Simulation summary

Within HSE12, LaOH (F4̄3m) is found to have a computed band gap of 5.19 eV.
Within r2SCAN, CdBeGe₂As₄ (I4̄) is found to have an elastic Debye temperature of 330.5 K.
ordered AlP₀.₅Sb₀.₅ (R3m) was studied in r2SCAN, where its density equals 3.465 g/cm³, its mean distance to the nearest neighbour equals 2.468 Å, its lattice constant a equals 4.116 Å, its lattice constant c equals 40.52 Å and its mean distance from the Al site to its 4 nearest neighbours equals 2.528 Å.
Within PBEsol, HfGe (Cmcm) (remark: doubtful) is found to have a mean Fermi velocity of 4.376 10⁵ m/s.